Simulation summary

| formula | space group | case | method | remark | result | experimental value |
|---|---|---|---|---|---|---|
| 6H-SiC | P63mc | +0.8% biaxial strain in the (0001) plane | LDA | - | calculated band gap Eg 2.04 eV | unstrained SiC (6H, P63mc): band gap = 3.0 eV (298 K) |
| intermetallic TiV2Ru | F-43m | under 9 GPa | HSE06 | - | DOS near EF (about ±0.2 eV) 0.906 states/eV per atom; average Fermi velocity 4.636 10⁵ m/s | - |
| SnPb5Se6 | P-31m | - | optPBE-vdW | without LO-TO splitting | top zone-centre optical mode 141 cm^-1 | - |
| tantalum tungsten carbide TaWC | Cm | - | HSE06 | - | DOS near EF (about ±0.2 eV) 0.285 states/eV per atom | - |
| intermetallic Mg3PtPd2 | P4/mmm | - | MACE-MPA-0 (machine-learned potential) | doubtful: it relaxed to a cell whose proportions differ from the given one's by over 8% | average volume per atom 16.0 Å3/atom | - |
| intermetallic Ba3Y | P4/mmm | - | PBEsol | - | heat of formation 0.16 eV per atom | - |
| magnesium tantalum oxide Mg4TaO5 | I4/m | - | r2SCAN | - | average volume per atom 9.8 Å3/atom | - |
| cesium potassium mercury fluoride CsKHgF6 | P3m1 | keeping the CsRbHgF6 lattice | PBEsol | - | lowest Γ-point phonon frequency excluding acoustic modes (imaginary reported as negative) -36.14 cm^-1 | - |